Crystal; Case; Method; Length of the Mo–N bond to the leaving group [Å]; Imaginary frequency (absolute value) [cm-1]; Interatomic distance r(Mo-Cl) for the developing bond [Å]; Bond angle between the attacking and departing groups [°]
first saddle point for Mo-N bond cleavage in MoO2(OH)-NHMoO2OH, a cluster model of an oxidised molybdenum nitride surface, by HCl in water; "3 further explicit waters, etchant at 1 mol/L, its parts already together, a path on which the metal first binds the new group; at this point: Mo-Cl forms"; B3LYP-D4/C-PCM; 2.050; 45; 3.696; 79